Simulation summary

Q: What does r2SCAN meta-GGA give for an O atom (bonded to 1 In, 1 Ga and 1 Zn; to 1 Ga and 2 Zn without the defect; 3.98 Å from the defect) at interstitial H (charge +1; as a hydroxyl; nearest metals In at 2.6 Å, In at 2.6 Å, In at 2.7 Å, Ga at 2.8 Å and Ga at 2.8 Å) in amorphous InGaZnO4 of low density (5.53 g/cm³) (remark: not checked against measurements; a learned potential made the glass; includes a lasting rearrangement of the glass; without the cell's charged background, about 0.2 eV higher per unit of positive charge; with the core hole its sign may differ)?
A: The O 1s XPS binding energy shift (initial-state approximation) referenced to the mean of all O sites in the defect-free film is 0.39 eV and the initial-state oxygen 1s core-electron binding energy minus that of the same atom without the defect is 0.30 eV.

Q: What does PBEsol on r2SCAN geometries give for the recoil ejection of Si from the surface of clean Si(100)-p(2×2) with buckled dimers (kick along the outward normal to the Si atom, which has 3 Si-Si bonds to the surface and is outermost, 1.18 nm² cell at 0 K) (remark: the same calculation in r2SCAN missed its lab check on differences between elements' cohesive energies)?
A: The unrelaxed binding energy of Si (cost of removal as a neutral atom, all atoms fixed) is 6.44 eV.